Calculated properties

[hybrid DFT (HSE06)] LuInSe2 (space group R3m), -1% biaxial strain in the (0001) plane (remark: without LO-TO splitting): highest Γ-point phonon frequency = 169 cm-1
[GFN1-xTB (tight binding)] Pb6SSe5 (space group C2/m), -1% biaxial strain in the (100) plane (remark: without LO-TO splitting): highest Γ-point phonon frequency = 236 cm-1